zincblende GeSi, Si-site Hg (HgSi), ordered compound, not a random alloy, M_tot(q = +1) = 3 μB, M_tot(q = 0) = 2 μB / HSE (remark: the spin is unsure; such energies were too low in their lab check) / vertical emission energy if radiative (electron capture at charge +1): 0.95 eV / vertical photoionization energy (hole release from charge +1): 0.14 eV
InGaZnO₄ in the amorphous phase, O atom (bonded to 1 Ga and 3 Zn; 3.22 Å from the defect) at interstitial H (charge +1; as a hydroxyl; nearest metals Ga at 2.3 Å, Zn at 2.4 Å, Zn at 2.6 Å, In at 2.8 Å and In at 2.8 Å) / r²SCAN (remark: not checked against measurements; a learned potential made the glass; includes a lasting rearrangement of the glass; without the cell's charged background, about 0.2 eV higher per unit of positive charge; with the core hole its sign may differ) / initial-state O 1s binding-energy shift (relative to its element's mean in the defect-free film): 0.32 eV / initial-state O 1s binding-energy shift (relative to the same atom without the defect): -0.14 eV
ZrCl4 adsorbed on Si(111), with one CH3 on each top Si atom, coverage 0.87 per nm², intact / r2SCAN+rVV10 / deformation energy of the surface: 0.00 eV / deformation energy of the adsorbate: 0.01 eV / interaction energy of the deformed adsorbate and surface: -0.40 eV / nonlocal dispersion term of the adsorption energy: -0.27 eV / zero-point energy change on adsorption: 0.01 eV / highest harmonic wavenumber of the adsorbate: 422 cm-1
wurtzite OZn, O interstitial (Oᵢ), charge +1, spin 1/2, about C1 symmetry, nucleus: O with 4 Zn at 1.92 to 1.99 Å, 2.82 Å from the atom with the most spin, mean of 2 alike / HSE / isotropic ¹⁷O hyperfine coupling a: -6.34 MHz / axial ¹⁷O hyperfine coupling b (A∥ = a + 2b): -4.20 MHz / quadrupole coupling eQVzz/h of ¹⁷O: -0.89 MHz / field-gradient asymmetry η: 0.35 / net spin on the atom (in its Voronoi cell): 0.023 electrons / net s spin on the atom (in its PAW sphere): 0.001 electrons
gaseous W(CO)3(N2), name: tricarbonyl(dinitrogen)tungsten / r2SCAN-D4//ωB97X-D3(BJ) (remark: not checked against measurements) / vertical ionization energy: 8.20 eV / adiabatic ionization energy: 8.22 eV / vertical electron affinity: 1.82 eV / adiabatic electron affinity: 1.99 eV / anion vertical detachment energy: 2.34 eV
H₂O + Zn(OH)(OIn(OH)₂(H₂O))(H₂O)₂ → In(OH)₃(H₂O) + Zn(OH)₂(H₂O)₂ in aqueous solution, non-ionized species at 1 mol·L⁻¹ in pure water, solvent not modeled explicitly / ωB97M-V/C-PCM//B3LYP-D4 (remark: checked against only a few measurements) / Gibbs energy of reaction at 25 °C: 79.0 kJ/mol
C2H2 adsorbed on α-cristobalite SiO2(101) with 2.4 OSiMe3 and 2.4 OH per nm², coverage 0.61 per nm², intact / r2SCAN+rVV10 (remark: not checked against measurements; one of several forms of this termination; at best metastable, as a reacted form is lower in r2SCAN+rVV10) / adsorption energy (negative if bound): -0.35 eV
clean (110) surface of RuAl, surface Ru atom (bonded to 6 Al and 4 Ru, and to Cl and W of the adsorbate; 0.2 Å above the adsorbate-free surface's top heavy atom; one of 2 alike) beside intact adsorbed WOCl4, surface coverage 1.00 nm⁻² / PBEsol ΔSCF on r2SCAN+rVV10 geometries (remark: its lab check passed, but had no case like this; at best metastable, as a reacted form is lower) / core-level Ru 3d5/2 binding-energy shift (relative to the substrate's own line): 0.26 eV